monoclinic SrOHBr (C2/m) / r²SCAN / calculated VBM–CBM gap 5.05 eV